Computed values

According to HSE06 hybrid DFT, In3Al2BP6 (P3m1) has an effective mass of electrons of 0.18 m_e.
At the DFT-LDA level, Al$_6$Se$_5$S (P3m1) ((0001) plane strained biaxially by +1.5%) shows an effective mass of electrons of 0.48 m_e.
At the HSE06 hybrid DFT level, zinc-blende MgSe (F-43m) shows a calculated smallest valence-to-conduction band gap at the same k-point of 3.652 eV. In the lab, it shows a band gap of 4.05 eV (zinc blende, 300 K).
According to HSE06 hybrid DFT, Bi$_2$WO$_6$ (Aea2) has a distance from oxygen to the furthest atom in its first coordination sphere of 2.782 Å.
At the PET-OMat-S (machine-learned potential) level, Pd$_2$Ni$_3$GeSi$_3$ (Amm2) (sheared by +2.4% between the [010] and [100] axes) shows a strain energy of 1.188 meV/atom and a shear stress component of 1.182 GPa.
At the MS2 level, MnRh$_2$S$_4$ (Fd$\bar{3}$m) shows a calculated smallest valence-to-conduction band gap at the same k-point of 1.169 eV.
At the r2SCAN meta-GGA level, MgHg$_5$Te$_6$ (P3m1) shows an enthalpy of formation of -0.3 eV atom⁻¹.
At the PET-OMat-S (machine-learned potential) level, CdLi$_2$SiTe$_4$ (I$\bar{4}$2m) shows a bulk elastic modulus of 26 GPa.
According to r2SCAN meta-GGA, Zn$_3$Cd$_3$SSe$_5$ (P3m1) has a calculated energy band gap of 1.1 eV.
According to vdW-DF-cx, Mg$_3$RuPd$_2$Sn$_3$ (P$\bar{6}$2m) (remark: doubtful: it includes the strain energy of another functional's geometry) has an enthalpy of formation of -0.5 eV atom⁻¹.
According to r2SCAN+rVV10, TaMoSi$_3$C$_5$ (P3m1) (remark: doubtful: it includes the strain energy of another functional's geometry) has an enthalpy of formation of 0.0 eV atom⁻¹.
At the r2SCAN meta-GGA level, ordered Ta$_{0.25}$Nb$_{0.75}$As$_{0.25}$P$_{0.75}$ (Cm) shows an enthalpy of formation of -1.0 eV atom⁻¹.